Simulation summary

bare InP (001) slab with a mixed-dimer 2×4 reconstruction, neutral Zn atom on In's site, 2.77 nm² cell
functional: r2SCAN+rVV10
mean length of the Zn atom's bonds to the host (in the top atomic layer): 2.59 Å
mean length of the Zn atom's bonds to the host (in the second atomic layer (a fourfold site next to two cations)): 2.55 Å
mean length of the Zn atom's bonds to the host (in the second atomic layer (a threefold site next to one cation)): 2.46 Å
mean length of the Zn atom's bonds to the host (in the fourth atomic layer): 2.42 Å
mean length of the Zn atom's bonds to the host (in the sixth atomic layer): 2.39 Å